Calculated properties

When Y3CuS6 in P-1, triclinic is calculated with MACE-MPA-0 (machine-learned potential), the arithmetic mean of the Voigt and Reuss shear moduli is 21.43 GPa, the VRH Young's modulus is 57.58 GPa, the ν_VRH is 0.343, the longitudinal wave velocity of the polycrystalline aggregate is 4.829 km s⁻¹, the polycrystalline transverse sound velocity is 2.360 km s⁻¹ and the Debye temperature from elastic constants is 279.3 K.
When La8AsP3Sb4 in I4/mmm is calculated with PBEsol, the arithmetic mean of the Voigt and Reuss shear moduli is 36.85 GPa, the VRH Young's modulus is 92.91 GPa, the elastic tensor component C11 is 111.3 GPa, the elastic tensor component C12 is 63.91 GPa, the elastic tensor component C13 is 18.84 GPa and the elastic tensor component C33 is 156.2 GPa.
We ran MACE-MPA-0 (machine-learned potential) on Hg2Zn3S3Te2 in R3m, rhombohedral and found that its arithmetic mean of the Voigt and Reuss shear moduli is 17.46 GPa, its VRH Young's modulus is 46.51 GPa, its elastic tensor component C11 is 67.65 GPa, its elastic tensor component C12 is 35.63 GPa, its elastic tensor component C13 is 28.65 GPa and its elastic tensor component C33 is 95.78 GPa.
When TaCu8 in I4/mmm, tetragonal is calculated with EAM (force field), the arithmetic mean of the Voigt and Reuss shear moduli is 49.78 GPa, the VRH Young's modulus is 130.2 GPa, the elastic tensor component C11 is 170.5 GPa, the elastic tensor component C12 is 46.95 GPa, the elastic tensor component C13 is 107.2 GPa and the elastic tensor component C33 is 185.1 GPa.
We ran MACE-MPA-0 (machine-learned potential) on Fe5PtPdNi in Immm, orthorhombic and found that its arithmetic mean of the Voigt and Reuss shear moduli is 59.76 GPa, its VRH Young's modulus is 159.9 GPa, its highest Gamma-point phonon wavenumber of the calculated cell is 214.1 cm-1, its total-energy difference E − E(ordered Amm2) is -0.104 meV atom⁻¹, its ν_VRH is 0.338 and its longitudinal wave velocity of the polycrystalline aggregate is 4.878 km s⁻¹.
We ran PET-OMat-S (machine-learned potential) on BaPd2In5 in Immm and found that its arithmetic mean of the Voigt and Reuss shear moduli is 23.84 GPa, its VRH Young's modulus is 62.39 GPa, its ν_VRH is 0.309, its longitudinal wave velocity of the polycrystalline aggregate is 3.366 km s⁻¹, its polycrystalline transverse sound velocity is 1.771 km s⁻¹ and its Debye temperature from elastic constants is 201.0 K.
We ran SevenNet-l3i5 (machine-learned potential) on WRu4NiAl2 in R-3m, rhombohedral and found that its arithmetic mean of the Voigt and Reuss shear moduli is 64.60 GPa, its VRH Young's modulus is 177.2 GPa, its elastic tensor component C11 is 344.7 GPa, its elastic tensor component C12 is 183.6 GPa, its elastic tensor component C13 is 164.2 GPa and its elastic tensor component C33 is 354.0 GPa.
We ran PET-OMat-S (machine-learned potential) on Cu2Ag in I4/mmm, tetragonal (lattice parameters set to Pd2Ag values) and found that its arithmetic mean of the Voigt and Reuss shear moduli is 18.46 GPa, its VRH Young's modulus is 48.88 GPa, its elastic tensor component C11 is 95.52 GPa, its elastic tensor component C12 is 25.04 GPa, its elastic tensor component C13 is 31.81 GPa and its elastic tensor component C33 is 57.57 GPa.